Simulation summary

According to DFT-r2SCAN, Mn replacing Hf in m-hafnia (spin-polarized, total moment 4 μB at charge state -1 and 5 μB at charge state -2) (remark: such energies were too low in their lab check) has a vertical transition energy for radiative electron capture, initial charge state -1 of 0.76 eV and a vertical photoionization energy for electron emission from charge state -2 of 3.36 eV.